Calculated properties

r²SCAN+rVV10 gives monoclinic MnLa₄Se₇ (space group Cm) a closest Mn–Se contact distance of 2.67 Å and a closest La–Se contact distance of 2.92 Å.
r2SCAN predicts that tetragonal Mg₅CaSr₄ (space group P4/mmm) has a closest Ca–Mg contact distance of 3.45 Å and a closest Sr–Mg contact distance of 3.62 Å.